Calculated properties

Crystal & Space group & Case & Functional & Remark & Result \\
\hline
Al2Si2O7 & C2/c & Mg on Al's site & r2SCAN with HSE06 band edges & further charges may be stable & number of unpaired electrons in the 0 charge state 1; number of unpaired electrons in the -1 charge state 0.00 \\
MgO & - & C interstitial & r2SCAN with HSE06 band edges & - & number of unpaired electrons in the +4 charge state 0.00; number of unpaired electrons in the +3 charge state 1 \\
Sr$_4$O$_4$Se$_3$ & Pm & N atom occupying an O lattice site, site 2c at 0.18 0.14 0.36 & r2SCAN with HSE06 band edges & further charges may be stable & number of unpaired electrons in the 0 charge state 1; number of unpaired electrons in the -1 charge state 0.00 \\
Sr3MgPtO6 & R-3c & Mg vacancy & r2SCAN with HSE06 band edges & - & number of unpaired electrons in the 0 charge state 2; number of unpaired electrons in the -1 charge state 1; number of unpaired electrons in the -2 charge state 0.00 \\